First-principles data

According to r2SCAN, a (11-24)-oriented surface of nickeline (NiAs) (space group #194) (without spin polarization) has a work function of 4.9 eV.
According to r2SCAN, the (112) TiFe4ZnSi2 surface (space group #123) has a work function of 4.6 eV.
At the r2SCAN level, the (210) orthorhombic TiNiSi surface (space group #62) (without spin polarization) shows a work function of 4.6 eV.
At the r2SCAN+rVV10 level, the (22-1) Mn2HgSn surface (space group #12) shows a work function of 4.2 eV.
According to r2SCAN, the (11-3) Y3Rh2Sb3 surface (space group #11) has a work function of 3.8 eV.
According to r2SCAN, the (0001) surface of Ni18AlO38 (space group R-3) (no spin) has a work function of 8.6 eV.
At the r2SCAN level, the (105) Ni2Pd3 surface (space group #139) shows a work function of 5.0 eV.
At the r2SCAN level, the (111) V3SnC surface (space group #221) shows a work function of 4.6 eV.
According to r2SCAN, the (2-11) Ti5Cr2C7 surface (space group #2) has a work function of 4.3 eV.
At the r2SCAN level, the (10-12) Sc3PtZn2 surface (space group #164) shows a work function of 3.9 eV.
At the r2SCAN level, the (10-10) KLaVWO6 surface (space group #148) shows a work function of 2.9 eV.
According to r2SCAN, the (20-1) Sc2Mn3Si surface (space group #5) has a work function of 3.3 eV.